Computed values

formula, symmetry, theory, remark, result
MoCr4Ir, F-43m, r2SCAN meta-GGA, "The state that began with all its spins parallel has lost its moments, and lies 1.9 meV per spin above this order in r2SCAN, which is far less than parallel spins do in the model. So its spins don't follow the model, and none of these values can be relied on", site-averaged Cr spin moment (incl. induced contributions) 0.53 Bohr magnetons
CoV5, "Cmmm, orthorhombic", r2SCAN meta-GGA, -, site-averaged Co spin moment (incl. induced contributions) 0.71 Bohr magnetons
MnCr5Nb6, "Immm, orthorhombic", r2SCAN meta-GGA, -, site-averaged Mn spin moment (incl. induced contributions) 0.65 Bohr magnetons
Sn2RuY6, "P-62m, hexagonal", r2SCAN meta-GGA, -, site-averaged Ru spin moment (incl. induced contributions) 0.22 Bohr magnetons
RhPt2Ag, R-3m, r2SCAN meta-GGA, -, site-averaged Rh spin moment (incl. induced contributions) 1.03 Bohr magnetons; site-averaged Pt spin moment (incl. induced contributions) 0.27 Bohr magnetons
CdGdRbTe3, "Cmcm, orthorhombic", r2SCAN+rVV10, -, site-averaged Gd spin moment (incl. induced contributions) 7 Bohr magnetons
Ti2CrCo, P4/mmm, r2SCAN meta-GGA, -, site-averaged Cr spin moment (incl. induced contributions) 1.08 Bohr magnetons; site-averaged Co spin moment (incl. induced contributions) 1 Bohr magnetons
CoMg2Y2, "C2/c, monoclinic", r2SCAN meta-GGA, -, site-averaged Co spin moment (incl. induced contributions) 1.19 Bohr magnetons
VLa2N3, "Immm, orthorhombic", r2SCAN meta-GGA, -, site-averaged V spin moment (incl. induced contributions) 0.40 Bohr magnetons
RhPdO3, "Cmmm, orthorhombic", r2SCAN meta-GGA, -, site-averaged Rh spin moment (incl. induced contributions) 1.06 Bohr magnetons
CuSeF, "C2/m, monoclinic", r2SCAN meta-GGA, -, site-averaged Cu spin moment (incl. induced contributions) 0.34 Bohr magnetons
FeVTi2, "P4/mmm, tetragonal", r2SCAN meta-GGA, -, site-averaged V spin moment (incl. induced contributions) 2.5 Bohr magnetons; site-averaged Fe spin moment (incl. induced contributions) 0.35 Bohr magnetons
AlCo2Zr2, "P4/mbm, tetragonal", r2SCAN meta-GGA, -, site-averaged Co spin moment (incl. induced contributions) 0.92 Bohr magnetons
FeMnZr2, "P4/mmm, tetragonal", r2SCAN meta-GGA, -, site-averaged Mn spin moment (incl. induced contributions) 2.7 Bohr magnetons; site-averaged Fe spin moment (incl. induced contributions) 1.69 Bohr magnetons
CuRu3O12, R3c, r2SCAN meta-GGA, -, site-averaged Cu spin moment (incl. induced contributions) 0.16 Bohr magnetons; site-averaged Ru spin moment (incl. induced contributions) 0.34 Bohr magnetons
Co2HfMg, "Fm-3m, cubic", r2SCAN meta-GGA, -, site-averaged Co spin moment (incl. induced contributions) 0.67 Bohr magnetons
Cr2Sc2C3, "C2/m, monoclinic", r2SCAN meta-GGA, -, site-averaged Cr spin moment (incl. induced contributions) 0.51 Bohr magnetons
MnCrTi, "Imma, orthorhombic", r2SCAN meta-GGA, -, site-averaged Cr spin moment (incl. induced contributions) 0.75 Bohr magnetons; site-averaged Mn spin moment (incl. induced contributions) 1.21 Bohr magnetons
Ca4Ni2RuC5, C2/m, r2SCAN meta-GGA, -, site-averaged Ni spin moment (incl. induced contributions) 0.06 Bohr magnetons; site-averaged Ru spin moment (incl. induced contributions) 0.20 Bohr magnetons
GaVNi2, "I4/mmm, tetragonal", r2SCAN meta-GGA, "With all its spins parallel, the crystal lies 2.7 meV per spin above this order in r2SCAN, which is far less than in the model. So its spins don't follow the model, and none of these values can be relied on", site-averaged V spin moment (incl. induced contributions) 1.64 Bohr magnetons
Hf4CoGa, I422, r2SCAN meta-GGA, -, site-averaged Co spin moment (incl. induced contributions) 0.53 Bohr magnetons
VFeSe2, "P2_1/c, monoclinic", r2SCAN meta-GGA, -, site-averaged Fe spin moment (incl. induced contributions) 3.15 Bohr magnetons; site-averaged V spin moment (incl. induced contributions) 2.16 Bohr magnetons
Sc4Co2IrCu, R-3m, r2SCAN meta-GGA, -, site-averaged Co spin moment (incl. induced contributions) 0.82 Bohr magnetons
Ru2CoCr, "P4/mmm, tetragonal", r2SCAN meta-GGA, -, site-averaged Cr spin moment (incl. induced contributions) 2.53 Bohr magnetons; site-averaged Co spin moment (incl. induced contributions) 1.51 Bohr magnetons
Mn3Ti2Ge, "R-3m, rhombohedral", r2SCAN meta-GGA, -, site-averaged Mn spin moment (incl. induced contributions) 2.34 Bohr magnetons
Pd3FeSc4, "P4/mmm, tetragonal", r2SCAN meta-GGA, -, site-averaged Fe spin moment (incl. induced contributions) 1.23 Bohr magnetons
TlCs2F6, "Fm-3m, cubic", r2SCAN meta-GGA, -, site-averaged Tl spin moment (incl. induced contributions) 0.15 Bohr magnetons